Calculated properties

The reaction GeH4(g) + Cl* → GeH3* + HCl(g) (exchange with a surface group; the two bonds swap partners) at a surface Si atom on Cl-covered Si(110) (1.25 nm² cell) was studied in r²SCAN+rVV10 (remark: includes the strain of a crowded layer), where its Ge-Si bond length of the newly formed bond in the product equals 2.45 Å.

Within transition-state theory on r²SCAN+rVV10, the reaction MoCp2H2 → C10H11Mo* + H* (by C-H scission, with further changes of bonds; MoCp2H2 = bis(cyclopentadienyl)dihydridomolybdenum) on bare C54 TiSi2(001) surface (1.57 nm² cell, gas at 10 Pa) (remark: this method missed its lab check on sticking probabilities; a higher saddle may lie on the way; the adsorbed molecule has a nearly broken bond; the slab has a lower form; with estimated vibrations) is found to have a log10 of the first-order pre-exponential factor for reaction of the adsorbed species in s⁻¹ at 250 °C of 13.4 and a base-10 logarithm of the unimolecular rate constant from the adsorbed state in s⁻¹ at 250 °C of 10.2.